Calculated properties

According to vdW-DF2, Sn2PtS3Se3 in Cm (at 2 GPa) has a volume per atom of 24.4 Å^3/atom.
According to LDA, Cd2ZnHgTe4 in No. 6 has a reciprocal of the direction-averaged inverse hole effective mass of 0.091 m_0.